Calculated properties

Crystal  Space group  System  Method  Remark  Electron work function [eV]
ScPdAuZn  F-43m, cubic  (110)-oriented surface, 11.3 Å thin film  HSE  -  3.96
Pr2O2Te  I4/mmm, tetragonal  (101)-oriented surface, 3.8 Å thin film  GGA-PBEsol  -  2.48
Au3Sn2Bi2  C2/m, monoclinic  (110)-oriented surface, 8.1 Å thin film  BEEF-vdW  -  4.22
Mg4La2PtAg  Amm2  (010) surface, 11.0 Å film  r²SCAN  -  3.21
Nb4NiInC2  P-6m2  (11-20) surface, 6.2 Å film  r²SCAN  -  3.54
Ta2Pd  P4/nmm, tetragonal  (001)-oriented surface, 9.3 Å thin film  GGA-PBEsol  -  4.31
MgYSc4  P4/mmm, tetragonal  (110)-oriented surface, 9.4 Å thin film  HSE  -  2.87
La3Ir  -  (100)-oriented film, thickness ~11 Å, Pr replacing the outermost La atoms  GGA-PBEsol  -  3.00
Zr2Sn  Pnma, orthorhombic  (100)-oriented surface, 11.8 Å thin film  r²SCAN  -  3.60
Ti3W3Al2  R32, rhombohedral  (10-10)-oriented surface, 4.1 Å thin film  GGA-PBEsol  -  3.95
ordered Ba0.5Ca0.5As  P-6m2, hexagonal  (11-20)-oriented surface, 11.8 Å thin film  r²SCAN  doubtful  2.80
Pd5Au  Cmmm, orthorhombic  (100)-oriented surface, 7.8 Å thin film  HSE  -  5.21
MgYNi2Ga2  P-3m1, trigonal  (10-10)-oriented surface, 14.4 Å thin film  GGA-PBEsol  -  4.44
Pd5Se  C2/m, monoclinic  (100)-oriented surface, 7.7 Å thin film  r²SCAN  -  4.91
ilmenite-type CoTiO3  -  (0001)-oriented surface, 13.8 Å thin film  GGA-PBEsol  -  4.82
WGeAs  C2/m, monoclinic  (010)-oriented surface, 9.8 Å thin film  r²SCAN  -  4.91
La3P2  R-3m, rhombohedral  (11-20)-oriented surface, 8.3 Å thin film  SCAN+rVV10  -  2.73
Hf2Zr2NbN5  I4mm, tetragonal  (110)-oriented surface, 4.5 Å thin film  r²SCAN+SOC  -  2.85
CaAuAl  P4/nmm, tetragonal  (100)-oriented surface, 10.7 Å thin film  GGA-PBEsol  -  3.71
Co3Pt2Al  P4/mmm, tetragonal  (101)-oriented surface, 10.4 Å thin film  rev-vdW-DF2  -  4.99
Sc2O  -  (101)-oriented film, thickness ~12 Å, Ga replacing the outermost Sc atoms  r²SCAN  -  3.46
L12 VPd3  -  (111)-oriented surface, 11.1 Å thin film  r²SCAN  -  4.60
CrNi4  I4/m, tetragonal  (110)-oriented surface, 3.9 Å thin film  optB88-vdW  -  4.29
Sc4TiIr5  P4/mmm, tetragonal  (110)-oriented surface, 6.5 Å thin film  DFT-LDA  -  4.12
MgScPt  Pnma  (001) surface, 12.4 Å film  HISS  -  3.37
Co2NiB  I-4, tetragonal  (110)-oriented surface, 11.8 Å thin film  GGA-PBEsol  doubtful: the cells may differ in a second way, such as a distortion that only some of them made, so their differences needn't come from the stated change  5.12
Sc2Ag2Al  Cmmm  (100) surface, 8.8 Å film  r²SCAN  -  3.91
Ni6In2SnSb  P-6m2, hexagonal  (11-20)-oriented surface, 4.1 Å thin film  r²SCAN  -  4.47
FeCo2Pt  -  (100)-oriented film, slab thickness of about 7 Å  r²SCAN  -  4.59
ScAgZnAl  F-43m, cubic  (110)-oriented surface, 4.5 Å thin film  r²SCAN  -  4.17
In2Al  Fddd, orthorhombic  (010)-oriented surface, 4.8 Å thin film  r²SCAN  -  4.28
Rh3Cu  R-3m, rhombohedral  (11-20)-oriented surface, 6.7 Å thin film  GGA-PBEsol  -  4.67